1. RbBeF3 in P212121, (001) surface, 6.3 Å film: GGA-PBEsol EA 0.83 eV
2. Ru3P2 (ruthenium phosphide) in P-3m1, neutral missing phosphorus atom (v_P), 30-atom cell, P-rich: GGA-PBEsol formation energy E_f 4.41 eV
3. V3MnIr4 in Cmmm, Ru substituting for Ir (site 2 of 2), 1 in 16: SevenNet-l3i5 (machine-learned potential) ΔE_sub 0.42 eV
4. Hg3Zn2Te5 in Cm, Cu substituting for Zn, 1 in 6: r²SCAN ΔE_sub 1.08 eV
5. LiLa2FeO6 (lithium lanthanum iron oxide) in R-3, oxygen-site aluminum (Al_O), 1 in 24: GGA-PBEsol (remark: not the ground state) total magnetization of the cell 11 μB, highest spin moment of any atom 2.741 μB
6. Rh3BSn in P4/mbm: r²SCAN computed E_g 0.00 eV
7. CaCu3Si4O12 in Im-3: GAM m_e* 5.64 m_e
8. TaTe2 (tantalum telluride), tantalum-site bismuth (Bi_Ta) in a sheet, 1 in 12: mBEEF workfunction 5.30 eV
9. HfTaW2Si2 (hafnium tantalum tungsten silicide) in Fmm2, (110) surface, 6.5 Å film: HISS DOS within ~0.2 eV of E_F 0.387 states/eV per atom
10. BaCu2Ga5 in Immm, (010) surface, 14.2 Å film: HSE12s computed E_g 0.00 eV
11. intermetallic Ta5Mo2(001) in C2/m, 7.2 Å film: optB88-vdW (remark: doubtful: it includes the strain energy of another functional's geometry) γ_surf 3.15 J/m2
12. Bi2Sb2Se3Te3, selenium-site sulfur (S_Se) (3-fold site) in a sheet, 1 in 6: LAK (remark: doubtful: it includes the strain energy of another functional's geometry) ΔE_sub 0.00 eV